Calculated properties

Q: What does harmonic transition-state theory on RPBE//rev-vdW-DF2 give for the reaction Si2H6* → 2 SiH3* on Ni/Si-terminated NiSi(111) precovered with 2.6 PF3 per nm² (1.16 nm² cell) (remark: the surface itself rearranges; the layer rearranges into a higher form than its reference, and a lower one may exist; any barrier to entering the layer is left out)?
A: The log10 of the reaction probability per collision from the gas (300 °C, if the layer doesn't block it) is -17.6.

Task: estimate the harmonic transition-state theory on RPBE//rev-vdW-DF2 result for the reaction Ti(N(CH3)2)3(Cp)* → Ti(N(CH3)2)2(Cp)* + N(CH3)2* on Si-terminated C54-TiSi2(111) precovered with 8.8 Cl per nm² (1.82 nm² cell) (remark: the surface itself rearranges; counts from the reactant's rearranged layer; the top may be too high, as its layer is in a higher form than the reactant's; may include a further rebuilding of the surface; any barrier to entering the layer is left out; may be too fast, as any rise to the separated fragments isn't counted).
Answer: log10 of the reaction probability per collision from the gas (300 °C, if the layer doesn't block it) -34.6

Task: estimate the harmonic transition-state theory on rev-vdW-DF2 result for the reaction CH3CH2OH* → CH2CH2OH* + H* on Ru(0001) precovered with 1.3 dmpd per nm² (1.59 nm² cell, dmpd: 2,4-dimethylpentadienyl) (remark: this method missed its lab check on clean surfaces' barriers; any barrier to entering the layer is left out).
Answer: log10 of the reaction probability per collision from the gas (300 °C, if the layer doesn't block it) -3.2

Task: estimate the harmonic transition-state theory on rev-vdW-DF2 result for MoF$_{6}$* → MoF$_{5}$* + F* on Mo-precovered, Si-terminated tetragonal MoSi$_{2}$(112) (19.4 Mo/nm²) (1.24 nm² cell) (remark: this method missed its lab check on clean surfaces' barriers; may be too fast, as any rise to the separated fragments isn't counted; further bonds break past the saddle).
Answer: log10 of the reaction probability per collision from the gas (300 °C) 0.0

Q: What does harmonic transition-state theory on r²SCAN+rVV10//rev-vdW-DF2 give for the step SiHCl$_{3}$* → SiHCl$_{2}$* + Cl* on EtCp-precovered CoSi(100) (Co/Si termination, 1.9 EtCp nm⁻²) (1.56 nm² cell) (remark: the same calculation in rev-vdW-DF2 missed its lab check on clean surfaces' barriers; any barrier to entering the layer is left out; DFT didn't follow the whole path; the slab's lower magnetic state isn't used)?
A: The log10 of the reaction probability per collision from the gas (300 °C, if the layer doesn't block it) is -0.8.

Task: estimate the harmonic transition-state theory on rev-vdW-DF2 result for HCHO* → HCO* + H* on Rh(111) precovered with 3.0 PF$_{3}$/nm² (1.01 nm² cell) (remark: this method missed its lab check on clean surfaces' barriers; any barrier to entering the layer is left out).
Answer: log10 of the reaction probability per collision from the gas (300 °C, if the layer doesn't block it) 0.0

Task: estimate the harmonic transition-state theory on rev-vdW-DF2 result for the dissociation of adsorbed WBr5 into adsorbed WBr4 and Br on H-covered, Si-terminated tetragonal WSi2(112) (7.2 H nm⁻²) (1.24 nm² surface supercell) (remark: this method missed its lab check on clean surfaces' barriers; the layer rearranges into a higher form than its reference, and a lower one may exist; any barrier to entering the layer is left out; may be too fast, as any rise to the separated fragments isn't counted).
Answer: log10 of the reaction probability per collision from the gas (300 °C, if the layer doesn't block it) 0.0

Q: What does harmonic transition-state theory on rev-vdW-DF2 give for the reaction MoCp2Cl2* → MoCpCl2* + (Cp)* on Mo(110) precovered with 9.1 CO per nm² (1.75 nm² cell) (remark: this method missed its lab check on clean surfaces' barriers; the barrier may be far too high, as the path may not begin at the reactant's lowest pose; any barrier to entering the layer is left out; no saddle, and the path may rise further; may be too fast, as any rise to the separated fragments isn't counted)?
A: The log10 of the reaction probability per collision from the gas (300 °C, if the layer doesn't block it) is 0.0.

Q: What does harmonic transition-state theory on RPBE//rev-vdW-DF2 give for the dissociation of adsorbed Ir(CH$_{2}$CHCH$_{2}$)(CO)$_{3}$ to adsorbed Ir(CH$_{2}$CHCH$_{2}$)(CO)$_{2}$ and CO on the Ir(211) surface with NH preadsorbed at a coverage of 7.7 nm⁻² (1.82 nm² cell) (remark: may be too fast, as any rise to the separated fragments isn't counted)?
A: The log10 of the reaction probability per collision from the gas (300 °C, if the layer doesn't block it) is -7.0.

Task: estimate the harmonic transition-state theory on rev-vdW-DF2 result for MoF$_{5}$* → MoF$_{4}$* + F* on Si-terminated Mo$_{3}$Si(110) with 17.7 Si/nm² preadsorbed (1.35 nm² cell) (remark: this method missed its lab check on clean surfaces' barriers; the barrier may be too high, as the path starts above the reactants' lowest state; the surface itself rearranges; the search may have missed a lower arrangement of the layer; the barrier may be too low, as DFT didn't follow the whole path).
Answer: log10 of the reaction probability per collision from the gas (300 °C) 0.0

Task: estimate the harmonic transition-state theory on RPBE//rev-vdW-DF2 result for the reaction Ni(dmap)2* → Ni(dmap)* + dmap* on Al/Ni-terminated NiAl(110) precovered with 1.8 dmap per nm² (1.64 nm² cell, dmap: 1-dimethylamino-2-propoxide) (remark: the layer rearranges into a higher form than its reference, and a lower one may exist; the search may have missed a lower arrangement of the layer; any barrier to entering the layer is left out; DFT didn't follow the whole path; may be too fast, as any rise to the separated fragments isn't counted).
Answer: log10 of the reaction probability per collision from the gas (300 °C, if the layer doesn't block it) -26.7

Task: estimate the harmonic transition-state theory on r²SCAN+rVV10//rev-vdW-DF2 result for the reaction Ni(CH2CHCH2)(Cp)* → Ni(Cp)* + CH2CHCH2* on Ni-terminated δ-Ni2Si(100) (axes b < a < c) precovered with 3.8 Cl per nm² (1.05 nm² cell) (remark: the same calculation in rev-vdW-DF2 missed its lab check on clean surfaces' barriers; the barrier may be too high, as the path starts above the reactants' lowest state; the layer rearranges into a higher form than its reference, and a lower one may exist; may be too fast, as any rise to the separated fragments isn't counted).
Answer: log10 of the reaction probability per collision from the gas (300 °C, if the layer doesn't block it) 0.0